[LAK on r2SCAN geometries] amorphous InGaZnO4, O atom (bonded to 1 In, 1 Ga and 2 Zn; 3.51 Å from the defect) at interstitial H (charge -1; as a hydroxyl; nearest metals Zn at 2.2 Å, Zn at 2.3 Å, Ga at 2.4 Å, In at 2.7 Å and In at 3.0 Å) (remark: such values missed their lab check; a learned potential made the glass; it may ionize in a larger cell; metals trap two of the electrons, and in HSE06 such forms are almost never as stable as charge +1; includes a lasting rearrangement of the glass): ¹⁷O QCC (C_Q) = 2.57 MHz
[HSE06 on r2SCAN geometries] amorphous In-Ga-Zn oxide (In:Ga:Zn = 1:3:2), O atom (bonded to 2 In and 2 Ga; 2.73 Å from the defect) at interstitial H (charge +1; as a hydroxyl; nearest metals Ga at 2.4 Å, Zn at 2.6 Å, In at 2.6 Å, Ga at 2.7 Å and Zn at 2.9 Å) (remark: such values missed their lab check; a learned potential made the glass): ¹⁷O QCC (C_Q) = 4.27 MHz
[LAK on r2SCAN geometries] amorphous In-Ga-Zn oxide (In:Ga:Zn = 1:1:2), O atom (bonded to 1 Ga and 2 Zn; 3.12 Å from the defect) at an O vacancy holding one H (charge +1; as H on metal; the missing O was bonded to 1 In, 1 Ga and 2 Zn; nearest metals Zn at 1.6 Å, In at 2.0 Å, Ga at 2.5 Å, Zn at 3.1 Å and Zn at 3.3 Å) (remark: such values missed their lab check; a learned potential made the glass; includes a lasting rearrangement of the glass): ¹⁷O QCC (C_Q) = 5.69 MHz